Formula & Space group & Case & Functional & Remark & Result \\
\hline
Y2Zr2O7 & Ama2 & (100) surface, against: InP & DFT (r2SCAN) & a learned potential puts a cut that couldn't be used 0.29 J/m² lower & depth of the valence band maximum below the vacuum level in semilocal DFT 5.82 eV; χ (semilocal DFT) 1.59 eV \\
Sr3Ni3GeP2 & Cmc2_1 & - & DFT (r2SCAN) & - & density 4.98 g/cm^3; signed distance to the hull of all other phases (positive above) 5 meV/atom; cohesive energy Ec 4.18 eV atom⁻¹; electronic DOS g(EF) 0.43 per eV per atom \\